DFT results

## gas-phase abstraction Rh(Me-amd)(CO)<sub>2</sub> + Br → Rh(CH<sub>3</sub>NC(CH<sub>3</sub>)NCH<sub>2</sub>)(CO)<sub>2</sub> + HBr, Me-amd: N,N'-dimethylacetamidinate
ωB97X-D3(BJ) results
charge on Rh in the first product from Hirshfeld population analysis: 0.19 e
r(Br–H) for the bond formed in the second product: 1.42 Å
Mayer bond order (MBO) of the newly formed Br–H bond in the second product: 0.99
Hirshfeld charge on Br in the second product: -0.10 e